Simulation summary

* alpha-Al₂O₃ (space group R3̄c, no. 167), Hf-for-Al substitution adjacent to interstitial O (Hf_Al–Oᵢ), charge +2, spin 1/2, about C1 symmetry, nucleus: O with 4 Al at 1.88 to 2.08 Å and 1 O at 2.16 Å, 2.16 Å from the atom with the most spin: HSE06 principal ¹⁷O hyperfine value (smallest in size) 1.23 MHz, principal ¹⁷O hyperfine value (middle in size) 1.69 MHz, principal ¹⁷O hyperfine value (largest in size) -124 MHz, core-polarization part of the isotropic ¹⁷O hyperfine coupling 35.1 MHz